Simulation summary

r2SCAN+D3(BJ)-ATM predicts that a neutral F vacancy in AlSeO4F (space group P-1) (28-atom cell) (remark: doubtful: the cell, or its vacuum, may be too small for this result) has a largest atomic spin magnetic moment of 0.294 Bohr magnetons.